First-principles data

transition-state theory on rev-vdW-DF2//r²SCAN+rVV10 gives the reaction Ta(NMe2)5 → Ta(NMe2)4* + NMe2* (Ta(NMe2)5 = pentakis(dimethylamido)tantalum) at a full inhibitor layer of (dimethylamino)trimethylsilane (bound by SiMe3(NMe2) → SiC5H14N* + ½ H2; 2.0 per nm²), less one molecule per cell, on bare W(110) (1.48 nm² cell, gas at 10 Pa) (remark: not checked against measurements; a product has no bond to the surface, and might desorb; the top may be a constrained point on the way into the layer; with estimated vibrations) a log10 of the reverse rate constant in s⁻¹ (250 °C) of 4.4.

transition-state theory on rev-vdW-DF2//r²SCAN+rVV10 predicts that the reaction HfI4 → HfI3* + I* at a full inhibitor layer of aniline (bound by aniline → C6H6N* + ½ H2; 1.9 per nm²) on pristine Ru(0001) (at a gas pressure of 10 Pa, in a 1.57 nm² simulation cell) (remark: not checked against measurements; an unconfirmed saddle; the inhibitors move aside, over an unknown barrier; with estimated vibrations) has a log10 of the reverse rate constant in s⁻¹ (250 °C) of 11.9 and a log10 of the reaction probability per collision (250 °C) of 0.0.

transition-state theory on r²SCAN+rVV10 gives the reaction APTES → Si(OEt)2(C3H8N)* + OEt* (APTES = (3-aminopropyl)triethoxysilane) on bare TiN(100) (1.16 nm² cell, gas at 10 Pa) (remark: this method missed its lab check on sticking probabilities; crowded by its periodic images; the product is barely a minimum) a log10 of the reverse rate constant in s⁻¹ (250 °C) of 12.0.

transition-state theory on ωB97M-V//r²SCAN+rVV10 gives the reaction N-H* + Mo(NtBu)2(NMe2)2 → N-Mo(NtBu)2(NMe2)* + HNMe2 (Mo(NtBu)2(NMe2)2 = bis(tert-butylimido)bis(dimethylamido)molybdenum) at a full inhibitor layer of acetic acid (bound by AcOH + NH2* → C2H3O2* + NH3; 4.3 per nm²) on a-Si3N4 slab terminated by NH2 (4.3 nm⁻²) and NH (4.3 nm⁻²) (at a gas pressure of 10 Pa, in a 1.16 nm² simulation cell) (remark: not checked against measurements; an unconfirmed saddle; its edge-sharing tetrahedra may be unusually reactive; one patch of a glass that a learned potential made; the slab has a lower form; with estimated vibrations) a log10 of the reverse rate constant in s⁻¹ (250 °C) of 10.6 and a log10 of the reaction probability per collision (250 °C) of -18.9.

transition-state theory on rev-vdW-DF2//r²SCAN+rVV10 predicts that the reaction [CH3O3S]* + MoCl5 → Cl* + [CH3O3S]MoCl4 at a full inhibitor layer of methanesulfonic acid (bound by MeSO3H + OH* → CH3SO3* + H2O; 3.6 per nm²) on a-Al2O3 with an OH site density of 7.2 sites/nm² (at a gas pressure of 10 Pa, in a 1.11 nm² simulation cell) (remark: not checked against measurements; from a constrained structure, not a true saddle; in the adsorbed product the ligand only bridges to the surface; one patch of a glass that a learned potential made; the slab has a lower form; the true top may be higher; with estimated vibrations) has a log10 of the reverse rate constant in s⁻¹ (400 °C) of 6.7.